DFT results

With DD-PBE0 on HSE06 geometries, we obtain for the complex formed by a scandium atom occupying a silicon lattice site and an arsenic atom occupying a silicon lattice site in 4H-SiC (4H polytype, charge +1, spin 1/2, on the hexagonal site of Si and the quasi-cubic site of Si, about Cs symmetry, nucleus: Si with 4 C at 1.87 to 1.89 Å, 4.5 Å from the atom with the most spin, mean of 2 alike) (remark: the isotropic part lacks core polarization) an isotropic ²⁹Si hyperfine coupling a of -5.45 MHz and an axial ²⁹Si hyperfine coupling b (A∥ = a + 2b) of -2.58 MHz.

Calculations on the mean spectrum of 8 random O atoms in InGaZnO4 in a low-density amorphous state at 5.53 g/cm³ (defect-free, quenched sample 6, 1 eV broadening, energy scale calibrated to ZnO's measured peak) with r2SCAN with a full core hole (remark: such values missed their lab check; a learned potential made the glass) yield an onset of the O K-edge absorption (where the cross-section reaches 0.25 Mb) of 532.15 eV, a centroid of the O K-edge absorption (over 528 to 548 eV) of 538.64 eV and a peak energy of the O K-edge absorption (the only peak) of 535.3 eV.

With DFT-LDA, we obtain for (Zn, Ta) co-doped anatase TiO2 (4 Zn_Ti + 8 Ta_Ti in 12 f.u.) (lowest arrangement found, stress-free, space group P-1, the ideal anatase cell's axes a ≤ b, single domain at 0 K and fixed strain) (remark: the same calculation in r2SCAN+rVV10 missed its lab check) a mean static permittivity of 19.9, a static permittivity along a of 18.1, a static permittivity along b of 24.2 and a static permittivity along c of 17.3.

Calculations on an O atom (bonded to 3 In and 1 Ga; 3.98 Å from the defect) at an O vacancy (charge +2; the missing O was bonded to 1 In, 1 Ga and 1 Zn; nearest metals Ga at 1.9 Å, Zn at 2.0 Å, In at 2.6 Å, Ga at 3.3 Å and Ga at 3.3 Å) in amorphous In-Ga-Zn oxide (In:Ga:Zn = 2:1:2) with LAK on r2SCAN geometries (remark: such values missed their lab check; a learned potential made the glass; includes a lasting rearrangement of the glass) yield a quadrupole coupling C_Q of ¹⁷O of -2.50 MHz.